crystal	symmetry	case	functional	theoretical electronic band gap [eV]
PdNiTe(010)	Pnma, #62	3.7 Å thick	hybrid DFT (HSE06)	0.5